compound & symmetry & case & functional & remark & result \\
\hline
Mg3S2Se & P-3m1 & P(Se) center, 1 of 4 replaced & LDA & doubtful: the moment doesn't fit the electron count, so bands are partly filled on this k-mesh & total spin moment per cell 0.556 μB; maximum site-projected spin moment 0.145 μB \\
Na2NiAlF7 & Imma & neutral Li interstitial, 44-atom cell & r²SCAN & - & total spin moment per cell 7 μB; maximum site-projected spin moment 1.569 μB \\
Si2GeN4 & P2_1/m & C(N) center (site 2 of 4), 1 of 16 replaced & LDA & doubtful & total spin moment per cell 1 μB \\
Y2PF3 & Cmmm & C substituting for P, 1 in 4 & vdW-DF-C09 & - & total spin moment per cell 1 μB; maximum site-projected spin moment 0.808 μB \\
thenardite (disodium sulfate) & Fddd & N(O) center, 1 of 16 replaced & r²SCAN & - & total spin moment per cell 1 μB; maximum site-projected spin moment 0.459 μB \\
ordered Hf0.75Zr0.25O2 & Amm2 & Nb(Hf) center (site 1 of 2), 1 of 6 replaced & r²SCAN & - & total spin moment per cell 1 μB \\
ordered W0.5Mo0.5O3 & P4cc & Nb(W) center, 1 of 4 replaced & RPBE & doubtful: the moment doesn't fit the electron count, so bands are partly filled on this k-mesh & total spin moment per cell 0.512 μB; maximum site-projected spin moment 0.070 μB \\
GaAl2P3 & P3m1 & neutral Al vacancy (site 1 of 2), 24-atom cell & LDA & - & total spin moment per cell 1.062 μB; maximum site-projected spin moment 0.315 μB \\